crystal & space group & case & theory & result & measured \\
\hline
WC & Cmcm, No. 63 & -2.4% strain applied along the [100] axis & DFT (PBEsol) & lattice constant a 2.951 Å; lattice constant b 9.877 Å; lattice constant c 2.998 Å; density 14.89 g/cm³; mean distance to the nearest neighbour 2.112 Å; shortest distance from C to its first shell of neighbours 2.112 Å & unstrained WC (simple hexagonal, P-6m2): density 15.7 g/cm³ \\
Mo & Fm$\bar{3}$m, No. 225 & - & DFT (PBE) & mean Fermi velocity 5.310 10⁵ m/s & - \\
Ru$_4$IrNi$_3$ & Fmm2, No. 42 & (010) in-plane biaxial strain of -3% & PET-OMat-S (machine-learned potential) & volume 12 Å³ per atom & - \\
RuPdNi$_2$Ge$_4$ & Pm, No. 6 & - & DFT (PBEsol) & formation energy -0.4 eV per atom & - \\